At the LAK on r2SCAN geometries level, an In atom (bonded to 5 O; 3.49 Å from the defect) at an O vacancy holding one H (charge -1; as H on metal; the missing O was bonded to 2 In and 1 Ga; nearest metals Ga at 1.7 Å, In at 2.6 Å, Ga at 3.2 Å, Zn at 3.3 Å and In at 3.5 Å) in amorphous InGaZnO4 of low density (4.75 g/cm³) (remark: such values missed their lab check, which had only other elements; a learned potential made the glass; it may ionize in a larger cell; metals trap two of the electrons, and in HSE06 such forms are almost never as stable as charge +1) shows a ¹¹⁵In quadrupolar coupling constant C_Q of -142 MHz.